Calculated properties

When Ni growth on Ni(111) by thermal ALD from the amidinate Ni(Me-amd)2 and then Al(CH3)3 (doses: 10 Pa for 2 s then 100 Pa for 10 s, with 5 s purges, Me-amd: N,N'-dimethylacetamidinate) is calculated with a mean-field microkinetic model on r2SCAN+rVV10//rev-vdW-DF2 (worse than guessing on published processes) (remark: this model missed its lab check; the model has no sink for the precursor's carbon, so any that stays limits growth; the cycles deposit an excess of the co-reactant's metal, with solid C favoured; the co-reactant alone keeps depositing its own metal), the net number of Ni atoms deposited per unit area per cycle at 300 °C is 0.00 atoms/nm² and the net number of Ni atoms deposited per unit area per cycle at 400 °C is 0.00 atoms/nm².

We ran a mean-field microkinetic model on rev-vdW-DF2 (worse than guessing on published processes) on thermal ALD of Ni2Si on Ni-terminated δ-Ni2Si(100) (axes b < a < c) from Ni(EtCp)2, then SiH3CH3 (doses: 10 Pa for 2 s then 100 Pa for 10 s, with 5 s purges) (remark: this model missed its lab check; growth from the precursor alone may be false; the model has no sink for the precursor's carbon, so any that stays limits growth; saturation is unsure, as dense layers rebuild the surface; no growth of Ni2Si, with solid C favoured; that may be false, as this functional puts deposition too far uphill) and found that its net number of Ni atoms deposited per unit area per cycle at 100 °C is 0.00 atoms/nm² and its net number of Si atoms deposited per unit area per cycle at 100 °C is 0.0074 atoms/nm².